Crystal; Space group; System; Theory; Electron affinity [eV]
CaHSBr(11-20) slab; #186; 6.5 Å thick; DFT (LDA); 2.53
LaFI2; -; Y-on-La substitution in a sheet, substitution level 1/9; r2SCAN+rVV10; 3.69
ordered Ga0.2Al0.8As0.2Sb0.8(100) slab; #44; 6.4 Å thick; DFT-r2SCAN; 4.83
Al2GaAsSb2(010) slab; #8; 4.2 Å thick; rSCAN; 3.72